Calculated properties

## GaAs (gallium arsenide), vacancy-assisted diffusion of substitutional nitrogen on arsenic sites, charge state -1
HSE06 hybrid DFT results
remark: The lowest form's or the saddle's largest moves, in the smaller cell and then in HSE06, add up to over 0.8 Å, so HSE06's value is less sure
migration barrier (in all three dimensions): 2.14 eV
top of the highest hop in which the guest moves: 2.13 eV

## cubic ordered CdTe0.875Se0.125 (F-43m, cubic), interstitial selenium diffusion, path: the easiest
HSE06 on a learned potential's paths results
migration barrier: 0.46 eV

## hexagonal SiC (silicon carbide) (P6_3mc, hexagonal), vacancy-assisted diffusion of substitutional boron on silicon sites, 4H, charge state -2, unpaired electrons: 3
r2SCAN meta-GGA results
migration barrier (within the (0 0 1) plane): 3.39 eV
top of the highest hop in which the guest moves: 3.27 eV
upper bound on the migration barrier (in all three dimensions): 4.21 eV

## GeO2 (P42/mnm), S migration by the vacancy mechanism, rutile, on O's site, paired with a vacancy of O, charge +2
r2SCAN meta-GGA results
migration barrier (within the (0 0 1) plane): 2.17 eV
upper bound on the migration barrier (in all three dimensions): 2.60 eV

## cubic ZnS (zinc sulfide) (F-43m, cubic), interstitial phosphorus diffusion, zinc-blende, charge state -1
HSE06 hybrid DFT results
migration barrier (in all three dimensions): 0.81 eV

## BAs, Cr migration by the interstitial mechanism, zinc-blende, charge +1, unpaired electrons: 5
HSE06 hybrid DFT results
remark: this method missed its lab check
migration barrier (in all three dimensions): 1.69 eV

## C (carbon), interstitial chlorine diffusion, diamond-cubic, charge state +1
HSE06 hybrid DFT results
remark: In earlier runs, with the minimum in another orientation, r2SCAN's value in the smaller cell differed from the larger cell's by 0.24 eV; not checked against measurements
migration barrier (in all three dimensions): 0.84 eV

## InP, Na migration by the interstitial mechanism, zinc-blende, charge +1
CCSD(T) embedded in RPA+ results
remark: The region's orbitals weren't clearly set apart from the rest in both structures, so the two regions may not be alike
migration barrier (in all three dimensions): 0.90 eV

## Si (silicon), interstitial iron diffusion, charge state +1, unpaired electrons: 3
HSE06 hybrid DFT results
remark: The lowest form's or the saddle's largest moves, in the smaller cell and then in HSE06, add up to over 0.8 Å, so HSE06's value is less sure
migration barrier (in all three dimensions): 0.62 eV

## Ga2O3 (gallium oxide), interstitial nickel diffusion, β-phase, charge state +1, unpaired electrons: 1
RPA+ on r2SCAN's orbitals results
remark: this method missed its lab check
migration barrier (along [0 1 0]): 0.07 eV

## SiO2, H migration by the interstitial mechanism, α-quartz, charge +1
CCSD(T) embedded in RPA+ results
remark: this method missed its lab check
migration barrier (along [0 0 1]): 0.40 eV

## GaP (gallium phosphide), vacancy-assisted diffusion of substitutional hafnium on gallium sites, charge state -2
HSE06 hybrid DFT results
migration barrier (in all three dimensions): 2.19 eV
top of the highest hop in which the guest moves: 0.44 eV